Calculated properties

SnTi4C3 (No. 194) by DFT (PBEsol) => magnetic moment 0.00 μB per atom
TiPb2O6 (No. 136) by r²SCAN+U => magnetic moment 0.00 μB per atom
GaAl3Se4 (P3m1) by HSE06 hybrid DFT => magnetic moment 0.00 μB per atom
BiLiO3 (No. 148) by r2SCAN meta-GGA => magnetic moment 0.00 μB per atom